{"formula": "NaPu3S4", "sg": "Cmmm", "xc": "r²SCAN", "E_f [eV atom⁻¹]": -2.06}